Compound & Symmetry & System & Method & Remark & Total magnetic moment per cell [μ_B] & Maximum site-projected spin moment [μ_B] \\
\hline
ordered MoS$_{0.5}$Se$_{0.5}$Te & #156 & neutral Va$_{S}$ center, 24-site supercell & optB88-vdW & doubtful & 0.243 & 0.085 \\
InGaO3 & R3c & neutral Ga vacancy, 40-atom cell & r2SCAN & - & 3 & 0.522 \\
yttrium niobate & #13 & neutral H$_{i}$ center, 24-site supercell & r2SCAN+rVV10 & - & 1 & 0.568 \\
wurtzite aluminum arsenide & - & neutral Va$_{Al}$ center, 36-site supercell & LDA & - & 1.073 & 0.168 \\